Simulation summary

A neutral Te-on-Y antisite (next to 3 In, 2 Te and 10 Y) in Y10In3Te3 (P-62m) (32-atom cell, from the pure elements) was studied in r²SCAN, where its formation energy equals 0.8 eV. Neutral phosphorus on the arsenic site (site 4 of 4) in In3Al3P2As4 (P3m1, #156) (relative to the pure elements, supercell of 48 atoms) was studied in PBEsol, where its formation energy equals -0.2 eV. A neutral missing tin atom (4-fold site) in Pd6AuSn12 intermetallic (R-3, #148) (relative to the pure elements, supercell of 38 atoms) was studied in LDA (remark: doubtful: it includes the strain energy of another functional's geometry), where its formation energy equals 1.6 eV. Within SevenNet-l3i5 (machine-learned potential), a neutral missing niobium atom in zirconium titanium niobium nitride (ZrTi4NbN6) (P3m1, #156) (relative to the pure elements, supercell of 48 atoms) is found to have a formation energy of 1.1 eV.